According to r²SCAN, Ti2RuO in Cmcm has an energy of formation of -1.48 eV per atom.
At the r²SCAN level, triclinic strontium yttrium iron nitride (Sr3YFeN4) in P-1, no. 2 shows an energy of formation of -0.96 eV per atom.
According to r²SCAN, monoclinic gadolinium gallium oxide (GdGaO2) in C2/m, no. 12 has an energy of formation of -2.73 eV per atom.
At the r²SCAN level, orthorhombic vanadium silicide (V5Si3) in Pnma, no. 62 shows an energy of formation of -0.45 eV per atom. When V5Si3 (tetragonal, I4/mcm) is measured, the formation enthalpy is -115 kcal/mol, or -0.623 eV/atom (298 K).
At the r2SCAN+rVV10 level, ZnSnSiO5 in P-1 shows an energy of formation of -2.25 eV per atom.
At the r²SCAN level, trigonal lanthanum gallium nitride (LaGa3N4) in P3_121, no. 152 (spin-unpolarized) shows an energy of formation of -0.79 eV per atom.
According to r²SCAN, monoclinic sodium zinc aluminum nitride (NaZnAl2N3) in C2/m, no. 12 has an energy of formation of -0.89 eV per atom.
According to r2SCAN+rVV10, triclinic WP2Se7 in P1, no. 1 has an energy of formation of -0.18 eV per atom.
According to r²SCAN, rhombohedral BaSnSb2S6 in R-3, no. 148 has an energy of formation of -0.81 eV per atom.
According to r²SCAN, monoclinic Sr-Cu-Sn-Bi compound SrCu2Sn2Bi4 in P2_1/m, no. 11 has an energy of formation of -0.19 eV per atom.
At the r²SCAN level, orthorhombic hafnium aluminum silicide (HfAl3Si) in Cmcm, no. 63 shows an energy of formation of -0.29 eV per atom.
According to r²SCAN, triclinic calcium silver magnesium oxide (CaAg4MgO4) in P-1, no. 2 has an energy of formation of -1.25 eV per atom.